Compound; Symmetry; Case; Theory; Remark; Result
lithium niobite; P63/mmc; niobium-site cadmium (Cd_Nb), substitution level 1/8; AM05; doubtful; "total spin magnetic moment of the cell 0.223 μB; maximum spin magnetic moment on a single atom 0.041 μB"
pyrite-type GeN2; Pa-3; Br substituting for Ge, 1 in 8; rMS-RPBEl; -; "total spin magnetic moment of the cell 1 μB; maximum spin magnetic moment on a single atom 0.253 μB"
kyanite (Al2SiO5); -; silicon-site lithium (Li_Si) (site 2 of 2), substitution level 1/8; r2SCAN; doubtful: the cell isn't fully relaxed; "total spin magnetic moment of the cell 3 μB; maximum spin magnetic moment on a single atom 0.720 μB"
KNa2YCl6; R3; neutral Cl vacancy (site 1 of 2), 30-atom cell; PBEsol; -; "total spin magnetic moment of the cell 1 μB; maximum spin magnetic moment on a single atom 0.123 μB"
PtLi8O6; R-3; lithium-site manganese (Mn_Li) (12-fold site), dopant: Mn, 6.25%; PBEsol+SOC; -; "total spin magnetic moment of the cell 3.997 μB; maximum spin magnetic moment on a single atom 3.455 μB; maximum absolute site-resolved orbital moment m_orb 0.015 μB"
SrWO4; C2/c; Sc substituting for Sr, 1 in 4; r2SCAN; -; total spin magnetic moment of the cell 1 μB
TiZrHfS6; -; sulfur-site chlorine (Cl_S) (next to 2 Hf and 1 Zr) in a sheet, dopant: Cl, 3.33%; TM; -; "total spin magnetic moment of the cell 1 μB; maximum spin magnetic moment on a single atom 0.322 μB"
CaNa2GeBr6; R3; bromine-site selenium (Se_Br) (site 1 of 2), substitution level 1/18; PBEsol; -; "total spin magnetic moment of the cell 1 μB; maximum spin magnetic moment on a single atom 0.209 μB"
BiYO3; C2/c; bismuth-site tin (Sn_Bi), substitution level 1/8; PBEsol; -; "total spin magnetic moment of the cell 1 μB; maximum spin magnetic moment on a single atom 0.142 μB"
Zn6MgO7; I-4m2; zinc-site iron (Fe_Zn) (site 3 of 3), dopant: Fe, 8.33%; r2SCAN; doubtful: the moment doesn't fit the electron count, so bands are partly filled on this k-mesh; "total spin magnetic moment of the cell 4.171 μB; maximum spin magnetic moment on a single atom 3.483 μB"
CdV2Cl6; C2/m; vanadium-site niobium (Nb_V), substitution level 1/6; rMS-RPBEl; "not the ground state; doubtful: the cells may be in different spin or electronic states, so their differences needn't come from the stated change"; total spin magnetic moment of the cell 12 μB
hexagonal gadolinium(III) oxide; P-3m1; oxygen-site fluorine (F_O) (6-fold site), substitution level 1/18; PBEsol; -; "total spin magnetic moment of the cell 83 μB; maximum spin magnetic moment on a single atom 6.791 μB"
AlGa2P3; Cm; neutral aluminum-site vacancy (V_Al) (site 1 of 2), 36-atom simulation cell; r2SCAN; doubtful: the moment doesn't fit the electron count, so bands are partly filled on this k-mesh; "total spin magnetic moment of the cell 2.667 μB; maximum spin magnetic moment on a single atom 0.368 μB"
ZnHg2Cd3Se6; Pm; selenium-site arsenic (As_Se) (site 5 of 6), substitution level 1/12; PBEsol+D3; doubtful; "total spin magnetic moment of the cell 0.146 μB; maximum spin magnetic moment on a single atom 0.047 μB"
Ga2MnV3C2; P3m1; neutral manganese-site vacancy (v_Mn), 32-atom simulation cell; PBEsol; doubtful; total spin magnetic moment of the cell 3.069 μB
Bi2Mn2Ca; P-3m1; manganese-site iron (Fe_Mn), substitution level 1/12; PBEsol; doubtful: the moment doesn't fit the electron count, so bands are partly filled on this k-mesh; "total spin magnetic moment of the cell 1.223 μB; maximum spin magnetic moment on a single atom 3.912 μB"
BeCsBr3; Cmc21; bromine-site tellurium (Te_Br) (next to 2 Be), substitution level 1/18; PBEsol; -; "total spin magnetic moment of the cell 1 μB; maximum spin magnetic moment on a single atom 0.404 μB"
CdLaCsTe3; Cmcm; neutral antisite lanthanum on the cadmium sublattice (La_Cd), 36-atom simulation cell; r²SCAN+rVV10; -; "total spin magnetic moment of the cell 1 μB; maximum spin magnetic moment on a single atom 0.243 μB"
scheelite-type yttrium vanadate; -; vanadium-site titanium (Ti_V), substitution level 1/4; LDA; -; "total spin magnetic moment of the cell 0.977 μB; maximum spin magnetic moment on a single atom 0.137 μB"
InZnF5; C2/c; fluorine-site oxygen (O_F) (site 1 of 3), substitution level 1/20; r2SCAN; -; "total spin magnetic moment of the cell 1 μB; maximum spin magnetic moment on a single atom 0.846 μB"
BaSi4O9; P-6c2; Br substituting for O (2-fold site), 1 in 18; PBEsol+D3(BJ); -; "total spin magnetic moment of the cell 1 μB; maximum spin magnetic moment on a single atom 0.452 μB"
Hf2ZrVSe8; P2/m; neutral Hf vacancy (site 2 of 2), 24-atom cell; r²SCAN+D3(BJ); doubtful: the run may have ended in a false, metastable or unconverged electronic or spin state; total spin magnetic moment of the cell 2.245 μB
ordered AlAs0.2Sb0.8; Imm2; neutral antimony-site vacancy (V_Sb) (site 1 of 2), 50-atom simulation cell; r²SCAN+D3(BJ)-ATM; -; "total spin magnetic moment of the cell 1 μB; maximum spin magnetic moment on a single atom 0.164 μB"
chalcopyrite magnesium silicon arsenide; I-42d; magnesium-site niobium (Nb_Mg), substitution level 1/16; HLE16; -; "total spin magnetic moment of the cell 3 μB; maximum spin magnetic moment on a single atom 2.136 μB"